First-principles data

tetragonal nickel indium antimonide (Ni₆InSb) (P4/mmm) by r²SCAN -> density 9.72 g/cm³, energy above competing phases 37 meV/atom, cohesive energy 4.19 eV/atom, states at Fermi level 0.59 per eV per atom
NaLuO2 (C2/m) by r²SCAN -> density 7.47 g/cm³, energy above competing phases -140 meV/atom, cohesive energy 5.83 eV/atom
hexagonal InGaO3 (P63/mmc) by r2SCAN+rVV10 -> density 6.76 g/cm³, energy above competing phases -5 meV/atom, cohesive energy 4.88 eV/atom
tetragonal beryllium gallium aluminum telluride (BeGaAlTe₄) (I4̄) by r2SCAN+rVV10 -> density 5.12 g/cm³, cohesive energy 3.42 eV/atom
Pb7PdI16 (P-1), no spin by rev-vdW-DF2 -> density 5.98 g/cm³
hexagonal platinum boride (Pt₂B) (P6₃/mmc) by r2SCAN+rVV10 -> density 17.55 g/cm³, energy above competing phases 83 meV/atom, cohesive energy 6.37 eV/atom, states at Fermi level 0.61 per eV per atom
rhombohedral Pb₂TeS (R3̄m) by r2SCAN+rVV10 -> density 7.95 g/cm³, energy above competing phases 23 meV/atom, cohesive energy 3.50 eV/atom
α-thorium disilicide, treated as non-magnetic by r2SCAN+rVV10 -> density 7.83 g/cm³, cohesive energy 5.99 eV/atom, states at Fermi level 0.679 per eV per atom [lab value: ThSi2 (α, I41/amd): density 7.96 g/cm³]